Crystal & Symmetry & Case & Functional & Remark & Result \\
\hline
In$_{3}$GaAl$_{3}$P$_{7}$ & R3m & under biaxial strain of -2% in the (0001) plane & r²SCAN & - & hole mass (harmonic mean over directions) 0.333 m_e; energy relative to the unstrained cell 10.18 meV/atom; mean in-plane stress, positive in tension -3.687 GPa \\
ordered Al$_{0.625}$Ga$_{0.375}$N & C222 & +1.5% strain along the [100] axis, no transverse cell relaxation & r²SCAN & doubtful & hole mass (harmonic mean over directions) 0.776 m_e \\
SiO$_{2}$ & P6$_{3}$22 & uniaxially strained by -2.4% along [11-20] & mBJ & doubtful: the cells may differ in a second way, such as a distortion that only some of them made, so their differences needn't come from the stated change & hole mass (harmonic mean over directions) 2.518 m_e \\
RbLaSe$_{2}$ & R-3m & - & r²SCAN & - & hole mass (harmonic mean over directions) 0.677 m_e; shear modulus (Hill average) 20.36 GPa; Young's modulus (Hill average) 51.03 GPa; elastic constant C11 68.14 GPa; elastic constant C12 20.53 GPa \\
C$_{12}$H$_{4}$F$_{4}$Cl$_{2}$Se$_{2}$ & P-1 & uniaxially strained by -1.5% along [010] & r²SCAN+D3(BJ)+SOC & - & hole mass (harmonic mean over directions) 1.055 m_e \\
BaSF & C2/m & - & HSE06 & doubtful & hole mass (harmonic mean over directions) 2.801 m_e \\
MgIn$_{2}$HfN$_{4}$ & P2/m & - & GGA-PBEsol & - & hole mass (harmonic mean over directions) 0.462 m_e; median energy of the optical transitions 5.411 eV \\
RbMgBiCl$_{6}$ & P312 & - & LDA & - & hole mass (harmonic mean over directions) 3.471 m_e \\
C$_{46}$H$_{26}$Br$_{6}$N$_{8}$O$_{12}$ & P-1 & external pressure of 3 GPa & SOGGA & doubtful & hole mass (harmonic mean over directions) 3.071 m_e \\
Hf$_{2}$SnSSe$_{5}$ & P3m1 & - & LDA & doubtful: the gap is so narrow that the bands may be inverted & hole mass (harmonic mean over directions) 0.251 m_e \\
CH$_{7}$P$_{7}$O$_{4}$ & Pc & - & r²SCAN+D3(BJ) & doubtful & hole mass (harmonic mean over directions) 1.481 m_e \\
BeGa$_{2}$Te$_{4}$ & I-4 & under biaxial strain of +2% in the (001) plane & GGA-PBEsol & doubtful: the result may have an error that comes from the set-up or the analysis & hole mass (harmonic mean over directions) 0.304 m_e \\
epsilon-MoO$_{3}$ & - & +1.5% shear deformation between [100] and [010] & LDA & doubtful & hole mass (harmonic mean over directions) 1.706 m_e \\
ordered Sc$_{0.5}$Al$_{0.5}$N & C2/m & in the unit cell of GaAlN$_{2}$ & GGA-PBEsol & - & hole mass (harmonic mean over directions) 0.421 m_e \\
H$_{6}$InGaN$_{2}$F$_{6}$ & Cm & under biaxial strain of -1% in the (001) plane & LDA & doubtful & hole mass (harmonic mean over directions) 4.393 m_e \\
C$_{4}$H$_{14}$Cl$_{2}$CoN$_{2}$O$_{6}$ & P2$_{1}$/c & - & GGA-PBEsol & doubtful & hole mass (harmonic mean over directions) 6.272 m_e \\
CdPb$_{4}$S$_{5}$ & I4/mmm & uniaxially strained by +2% along [100] & GGA-PBEsol & - & hole mass (harmonic mean over directions) 0.209 m_e; energy relative to the unstrained cell 1.819 meV/atom; uniaxial stress, positive in tension 1.231 GPa \\
ZnHg2S2Se & Cmc21 & - & r²SCAN & - & hole mass (harmonic mean over directions) 0.186 m_e \\
RbAlAsH & P6$_{3}$mc & in the unit cell of RbAlPH & LDA & - & hole mass (harmonic mean over directions) 0.345 m_e \\
TlAgMnSnCl$_{6}$ & R3 & - & r²SCAN & - & hole mass (harmonic mean over directions) 0.870 m_e; largest spin moment on one atom 4.509 μB; median energy of the optical transitions 6.849 eV \\
In$_{2}$Al$_{4}$As$_{3}$P$_{3}$ & P3m1 & under biaxial strain of +0.75% in the (0001) plane & optPBE-vdW & - & hole mass (harmonic mean over directions) 0.254 m_e \\
Th$_{4}$N$_{2}$Sb$_{2}$SO & C222 & - & r²SCAN & - & hole mass (harmonic mean over directions) 0.302 m_e; median energy of the optical transitions 3.187 eV \\
K$_{2}$Ga$_{2}$As$_{3}$ & P2$_{1}$/c & uniaxially strained by +0.75% along [100] & r²SCAN & - & hole mass (harmonic mean over directions) 0.406 m_e; energy relative to the unstrained cell 0.326 meV/atom; uniaxial stress, positive in tension 0.524 GPa \\
BaC2 & C2/m & on the lattice of CaC2 & GGA-PBEsol & - & hole mass (harmonic mean over directions) 1.139 m_e \\